[scalar-relativistic ωB97M-V] neutral Se atom interacting with a neutral La atom in vacuum, pair energy minus the sum of the isolated-atom energies, lowest state found (remark: not checked against measurements): energy relative to the separated atoms at R = 0.7 Å = 915.5 eV, energy relative to the separated atoms at R = 0.8 Å = 550.7 eV, energy relative to the separated atoms at R = 0.9 Å = 345.6 eV, energy relative to the separated atoms at R = 1 Å = 226.9 eV, energy relative to the separated atoms at R = 1.1 Å = 153.0 eV, energy relative to the separated atoms at R = 1.2 Å = 103.9 eV
[scalar-relativistic ωB97M-V] an isolated pair of neutral K and Cu atoms, lowest electronic state found, relative to the separate atoms (remark: not checked against measurements): energy relative to the separated atoms at R = 1.8 Å = 1.695 eV, energy relative to the separated atoms at R = 2 Å = 0.134 eV, energy relative to the separated atoms at R = 2.2 Å = -0.745 eV